Simulation summary

Within PBE+D3(BJ), orthorhombic GaCuF₄ (Cmmm) is found to have a lattice constant a of 6.781 Å, a lattice constant c of 3.080 Å, a density of 4.571 g/cm³ and a mean distance to the nearest neighbour of 1.971 Å. InAlPAs (Pmm2) (at 0.5 GPa) was studied in WC, where its volume equals 24 Å³/atom. Within LDA, hexagonal SnZnTi₄N₂ (P-6m2) is found to have an energy of formation of -1.3 eV/atom. Cr2O3 (R-3c) (-2.25% uniaxial strain along [0001]) was studied in rigid-ion Morse (force field), where its energy relative to the unstrained cell equals 3.935 meV/atom and its uniaxial stress, positive in tension equals -5.613 GPa. InGa2N3 (Cm) (-1% biaxial strain in the (100) plane) was studied in GFN1-xTB (tight binding), where its energy relative to the unstrained cell equals 1.312 meV/atom and its mean in-plane stress, positive in tension equals -1.492 GPa. Within PBE, VWC (Pmn21) (+1.6% uniaxial strain along [100], other dimensions held) is found to have a density of states within about 0.2 eV of the Fermi level of 0.544 states/eV per atom, an energy relative to the unstrained cell of 4.204 meV/atom and a uniaxial stress, positive in tension of 7.373 GPa. orthorhombic NiYC₂ (Amm2) was studied in PBE, where its density of states within about 0.2 eV of the Fermi level equals 0.323 states/eV per atom and its mean Fermi velocity equals 3.536 10⁵ m/s. rock salt calcium sulphide (-1.5% (001) biaxial strain) was studied in r2SCAN (remark: doubtful), where its mean electron mass equals 0.42 m_e. Within PBE, trigonal NiCoRuSi₆ (P3m1) is found to have a density of states within about 0.2 eV of the Fermi level of 0.352 states/eV per atom. Within PBEsol, tetragonal CdKSb (P4/nmm) (+3% (001) biaxial strain) is found to have a volume of 32 Å³/atom. Within PBEsol, orthorhombic vanadium monosulfide (Cmcm) is found to have a calculated band gap of 0.0 eV. Within optB86b-vdW, monoclinic TiZrGe₂ (P2/m) is found to have a density of states within about 0.2 eV of the Fermi level of 0.489 states/eV per atom and a mean Fermi velocity of 3.537 10⁵ m/s. SnGeO4 (Cmmm) (+0.75% biaxial strain in the (001) plane) was studied in HSE06@PBE, where its calculated band gap equals 2.7 eV. Within PBE+D3, trigonal AlGa₃P₄ (P3m1) (lattice parameters set to Ga₃AlAs₄ values) is found to have a calculated smallest direct gap of 0.771 eV. tetragonal Zr₂HfSiO₈ (P-4m2) was studied in PBE, where its mean electron mass equals 0.41 m_e. Within PBEsol, orthorhombic Ni₂GeSi (Pmm2) (uniaxial strain ε = +3% along [100]) is found to have a density of states within about 0.4 eV of the Fermi level of 0.298 states/eV per atom, an energy relative to the unstrained cell of 1.092 meV/atom and a uniaxial stress, positive in tension of 0.527 GPa.